[LDA] Ga2NP [R3m], -3% biaxial strain in the (0001) plane: energy relative to the unstrained cell = 21.92 meV/atom, mean in-plane stress, positive in tension = -7.966 GPa
[PBEsol] ordered Ba₀.₇₅Ca₀.₂₅Te [Cmmm], ε_biax = +1% in the (001) plane: energy relative to the unstrained cell = 1.497 meV/atom, mean in-plane stress, positive in tension = 0.604 GPa
[r²SCAN] Bi1 Cs1 F6 Zn1 [P312], ε_biax = -1% in the (101̄0) plane: energy relative to the unstrained cell = 0.284 meV/atom, mean in-plane stress, positive in tension = -0.221 GPa
[r²SCAN] silicon carbide (SiC) [P4₂/mnm], ε_biax = +1.6% in the (001) plane: energy relative to the unstrained cell = 8.212 meV/atom, mean in-plane stress, positive in tension = 7.587 GPa